{"compound": "C dangling bond (backed by three Si) with added OH near the interface of Al2O3 on 4H-SiC(0001)", "system": "1.0 Å from the Al2O3/4H-SiC(000-1) C-face interface (interface 2), on the 4H-SiC side", "method": "hybrid DFT (HSE06)", "remark": "one site in one model; the site was built around H, so may be tight; a lower structure may be missing; includes a wider rearrangement of the stack; involves a charge that breaks a bond of the interface's own; its depth differs with its charge; not checked against measurements", "passivation reaction energy (negative if exothermic) exchanging atoms with O2 molecules and H2 molecules (Fermi level at mid-gap of 4H-SiC) [eV]": -4.02, "passivation reaction energy (negative if exothermic) from H2O, releasing 1/2 H2 (Fermi level at mid-gap of 4H-SiC) [eV]": -1.40}